Computed values

Task: estimate the ωB97M-V without VV10//ωB97X-D3(BJ) result for gaseous CF2CFCF2 (name: pentafluoroallyl radical).
Answer: net dipole moment 0.33 D

Q: What does DFT (r2SCAN) give for interstitial Co in HfN (Fm-3m) (remark: not checked against measurements; it pushes an atom of N off its site)?
A: The Co defect formation energy (reference: elemental bulk Co) is 6.44 eV.

Task: estimate the HSE06 (partly with r2SCAN force constants) + Boltzmann transport (3- and 4-phonon scattering) result for silicon (remark: only informally compared with measurements).
Answer: lattice thermal conductivity at 300 K without isotope scattering 185 W/(m·K)

Task: estimate the r2SCAN+rVV10 result for the reaction O-H* + TiCl4 → O-TiCl3* + HCl (first ligand exchange) on amorphous Ta2O5 with 4.7 OH per nm² (1.27 nm² cell) (remark: one patch of a glass that a learned potential made).
Answer: qB(reacting O, TS) -1.19 e, qB(reacting H, TS) 0.57 e, qB(reacting Ti, TS) 2.11 e and qB(reacting Cl, TS) -0.69 e

Task: estimate the HSE06 on r2SCAN geometries result for a Zn atom (bonded to 4 O at 1.91 to 2.11 Å) in a-In-Zn-O (cation ratio In:Zn = 1:1) (melt-quench model no. 1, without defects) (remark: such values missed their lab check; a learned potential made the glass).
Answer: ⁶⁷Zn quadrupolar coupling constant C_Q 29.9 MHz

Q: What does r2SCAN+rVV10//rev-vdW-DF2 give for deposition of solid Mo from gaseous Mo(CH2CHCHCH2)3 and N2H4 by Mo(CH2CHCHCH2)3 + 6 N2H4 → Mo + 12 HCN + 15 H2, with all other species gaseous (remark: this method missed its lab check, putting depositions too far uphill)?
A: The E_elec(products) − E_elec(reactants) is 15.26 eV, the ΔG at 200 °C with each gas at 1 bar is -2.17 eV, the ΔG at 300 °C with each gas at 1 bar is -4.98 eV and the ΔG at 400 °C with each gas at 1 bar is -7.82 eV.

Task: estimate the RPBE//r2SCAN+rVV10 result for the reaction CCTBA → Co2(CO)6* + C6H10* (CCTBA = dicobalt hexacarbonyl tert-butylacetylene) on clean (0001) surface of ruthenium (lateral cell area: 1.01 nm²) (remark: r2SCAN+rVV10 missed its lab check on barriers; a higher saddle may lie on the way; crowded by its periodic images; the adsorbed molecule has a nearly broken bond; the saddle covers only part of the step; the saddle may be that of another motion).
Answer: activation barrier from the adsorbed state 0.87 eV

Task: estimate the hybrid DFT (HSE06) result for the complex formed by a nitrogen-on-oxygen substitution and an oxygen vacancy in zinc oxide (charge state +2, total spin 1/2, point group approx. Cs).
Answer: spin population summed over all N atoms 0.69 electrons, spin population summed over all O atoms 0.18 electrons and spin population summed over all Zn atoms 0.12 electrons

Task: estimate the DFT-PBEsol result for Si randomly substituted for Ni in nickel monosilicide (Pnma) (6.2 defects per 100 lattice sites, i.e. 12% of the Ni sublattice) (remark: a cell changed shape, which a film might not allow).
Answer: ρ 5.58 g/cm^3 and volume change relative to the perfect crystal with the same number of lattice sites (uncertainty at least 0.5 percentage points) 4.2 %

Task: estimate the r2SCAN+rVV10 in VASP result for Mo grown pseudomorphically on V(110) (remark: this method missed its lab check on wetting; the program warned about an electronic state; the slab's magnetism may be an artefact).
Answer: adsorption energy per atom of the first monolayer, free-atom reference (positive = exothermic) 6.05 eV and energy per atom for the first ML to go subsurface, under the outermost substrate layer 0.11 eV

Task: estimate the B3LYP-D4/C-PCM result for the first transition state in the aqueous cleavage of the Si-O bond of Si(OH)3-OPO(OH)2 (a cluster model of phosphosilicate glass) by water (3 further explicit waters, in pure water, associative path; at this point: Si-O forms).
Answer: Si–O_LG distance (LG: leaving group) 1.698 angstrom, imag. freq. (abs. value) 101 cm-1, bond-forming Si–O distance 2.320 angstrom and angle between the forming bond and the leaving-group bond 176 deg

Q: What does r2SCAN+rVV10//rev-vdW-DF2 give for HCOOH on the (111) surface of rhodium (remark: the same calculation in rev-vdW-DF2 missed its lab check; some starts fell apart, so it may be short-lived; the slab's lower magnetic state isn't used)?
A: The E_ads (negative if bound) is -0.93 eV and the formation energy E_f with respect to gaseous H2O, CH4 and H2 is 1.32 eV.